We ran DFT-HSE06 on the Clᵢ defect in wurtzite BeO (in the lowest form on its migration path) (remark: a rival form or path lies close; not checked against measurements) and found that its lowest of the three principal elastic dipole components, charge -1, Fermi level pinned to the VBM (positive = lattice dilation) is 34.2 eV, its middle of the three eigenvalues of the elastic dipole P, charge state q = -1, Fermi level pinned at the VBM, P > 0 for expansion is 36.3 eV and its maximum principal elastic dipole, charge -1, EF − E_VBM = 0 (positive for expansion) is 47.1 eV.

When the Coᵢ defect in α-Al₂O₃ (R3̄c, No. 167) (in its lowest form at each charge) is calculated with DD-r2SCAN (remark: not checked against measurements), the lowest of the three principal elastic dipole components, charge +3, Fermi level pinned to the VBM (positive = lattice dilation) is 6.0 eV, the middle of the three eigenvalues of the elastic dipole P, charge state q = +3, Fermi level pinned at the VBM, P > 0 for expansion is 6.0 eV and the maximum principal elastic dipole, charge +3, EF − E_VBM = 0 (positive for expansion) is 48.0 eV.

We ran DFT-r2SCAN on an O_C-P_Si pair in zinc-blende CSi (in its lowest form at each charge) (remark: the pair may not be bound; not checked against measurements) and found that its lowest of the three principal elastic dipole components, charge +2, Fermi level pinned to the VBM (positive = lattice dilation) is -7.3 eV, its middle of the three eigenvalues of the elastic dipole P, charge state q = +2, Fermi level pinned at the VBM, P > 0 for expansion is -7.3 eV and its maximum principal elastic dipole, charge +2, EF − E_VBM = 0 (positive for expansion) is 13.7 eV.

When a V_P-Hᵢ pair in InP (in its lowest form at each charge) is calculated with DFT-HSE06, the lowest principal value of the force dipole tensor at defect charge q = 0 (positive when it dilates the crystal) is -10.8 eV, the intermediate principal elastic dipole component, charge 0 (sign convention: positive = expansive) is -8.2 eV and the maximum eigenvalue of the elastic dipole tensor Pij for q = 0 (positive = expansive) is 0.3 eV.

We ran DFT-HSE06 on the Cᵢ defect in alpha-quartz O₂Si (in its lowest form at each charge) (remark: not checked against measurements) and found that its lowest of the three principal elastic dipole components, charge -2, Fermi level pinned to the VBM (positive = lattice dilation) is -9.0 eV, its middle of the three eigenvalues of the elastic dipole P, charge state q = -2, Fermi level pinned at the VBM, P > 0 for expansion is 3.6 eV and its maximum principal elastic dipole, charge -2, EF − E_VBM = 0 (positive for expansion) is 6.3 eV.

When the Crᵢ defect in baddeleyite (O₂Zr) (in the lowest form on its migration path) is calculated with DFT-r2SCAN (remark: a rival form or path lies close; the supercell may bias an open shell's anisotropy; not checked against measurements), the lowest of the three principal elastic dipole components, charge +3, Fermi level pinned to the VBM (positive = lattice dilation) is -4.2 eV, the middle of the three eigenvalues of the elastic dipole P, charge state q = +3, Fermi level pinned at the VBM, P > 0 for expansion is 11.5 eV and the maximum principal elastic dipole, charge +3, EF − E_VBM = 0 (positive for expansion) is 19.7 eV.

We ran DFT-PBEsol on the Ge_Cu defect in θ-Al₂Cu (I4/mcm, No. 140) (remark: not checked against measurements) and found that its lowest principal value of the force dipole tensor (positive when it dilates the crystal) is 4.2 eV, its middle principal value of the elastic dipole tensor Pij (positive = expands the crystal) is 4.2 eV and its P1 (elastic dipole principal values ordered P1 ≥ P2 ≥ P3, positive for dilatation of the crystal) is 8.1 eV.

We ran DFT-r2SCAN on N on O's site next to a vacancy of O in wurtzite ZnO (P63mc) (in its lowest form at each charge) (remark: not checked against measurements) and found that its lowest of the three principal elastic dipole components, charge +1, Fermi level pinned to the VBM (positive = lattice dilation) is 9.7 eV, its middle of the three eigenvalues of the elastic dipole P, charge state q = +1, Fermi level pinned at the VBM, P > 0 for expansion is 11.8 eV and its maximum principal elastic dipole, charge +1, EF − E_VBM = 0 (positive for expansion) is 12.9 eV.